First-principles data

an extra He atom in amorphous Ru50Ta50 (mean over cells, most stable site half filled in equilibrium with ideal He gas) was studied in r2SCAN (remark: not checked against measurements; a site's energy may be too low, if the glass itself settled; a learned potential made the glass), where its decimal logarithm of the gas-phase pressure in bar at 25 °C equals 52.3, its decimal logarithm of the gas-phase pressure in bar at 100 °C equals 43.0 and its decimal logarithm of the gas-phase pressure in bar at 400 °C equals 26.6.
Within RPBE on rescaled r2SCAN geometries, one hydrogen atom introduced into the amorphous Ru37Ta37N26 structure (mean across supercells, equilibrium occupancy θ = 0.5 at the most stable site, ideal H2 gas) (remark: not checked against measurements; a learned potential made the glass) is found to have a decimal logarithm of the gas-phase pressure in bar at 25 °C of 3.2, a decimal logarithm of the gas-phase pressure in bar at 100 °C of 3.9 and a decimal logarithm of the gas-phase pressure in bar at 400 °C of 5.3.
Within PBEsol on rescaled r2SCAN geometries, one helium atom introduced into the amorphous TiN structure (mean over cells, most stable site half filled in equilibrium with ideal He gas) (remark: not checked against measurements; a learned potential made the glass) is found to have a decimal logarithm of the gas-phase pressure in bar at 25 °C of 20.7, a decimal logarithm of the gas-phase pressure in bar at 100 °C of 17.7 and a decimal logarithm of the gas-phase pressure in bar at 400 °C of 12.3.